Calculated properties

Calculations on phosphorus substituting for selenium in Na4Au2CSe (space group Amm2, No. 38) (1 in every 4 substituted) with MACE-MPA-0 (machine-learned potential) (remark: doubtful: it relaxed to a cell whose proportions differ from the given one's by over 8%) yield a substitution energy of 0.9 eV.
With PET-OMat-S (machine-learned potential), we obtain for iodine substituting for tellurium in 2H-molybdenum ditelluride (space group P6_3/mmc, No. 194) (1 in every 16 substituted) (remark: doubtful: it includes the strain energy of another functional's geometry) a substitution energy of 0.7 eV.
Calculations on oxygen substituting for nitrogen in B1 hafnium mononitride (1 in every 16 substituted) with DFT-PBE yield a substitution energy of -0.9 eV.
With PW91, we obtain for selenium substituting for bromine in Rb3Cl2Br (space group P-6m2, No. 187) (1 in every 4 substituted) (remark: doubtful: it includes the strain energy of another functional's geometry) a substitution energy of 3.0 eV.
Calculations on arsenic substituting for selenium (next to 3 Mo) in TaMoSe4 (space group P-6m2, No. 187) (1 in every 16 substituted) with optB86b-vdW (remark: doubtful: it includes the strain energy of another functional's geometry) yield a substitution energy of 1.3 eV.
With WC, we obtain for bismuth substituting for silicon (site 1 of 2) in ZrSi5N8 (space group I-4, No. 82) (1 in every 10 substituted) (remark: doubtful: it includes the strain energy of another functional's geometry) a substitution energy of 5.3 eV.
With DFT-PBE, we obtain for yttrium substituting for lanthanum in tetragonal lanthanum dicarbide (space group I4/mmm, No. 139) (1 in every 8 substituted) (remark: doubtful: it includes the strain energy of another functional's geometry) a substitution energy of 0.1 eV.
Calculations on Nb substituting for Lu in Lu2CoAl8 (space group Cmmm) (1 in 6) with DFT-PBEsol yield a substitution energy of 0.6 eV.